MPB, on r2SCAN+rVV10 with the gap of HSE06 predicts that CdZnTeS in R3m has a minimum pitch between two waveguides at 1550 nm of 1573 nm.